According to HSE06+D3, ZnGaPS (Pmm2) has a formation energy of -0.64 eV/atom.
According to HSE06, Ca3Ga2O6 (P21/c) has a computed band gap of 4.78 eV.
At the r2SCAN, against HSE06's band edges level, a sulfur interstitial (S(i)) in monoclinic Y2MoO6 shows a defect's donor level, below the conduction-band bottom of 1.38 eV, a defect's acceptor level, above the valence-band top of 2.42 eV and a defect's deepest level, from the nearer band edge of 1.43 eV.
According to r2SCAN+U, LiMo2O4 (Imma) has a density of 5.24 g/cm³ and an energy above competing phases of 33 meV/atom.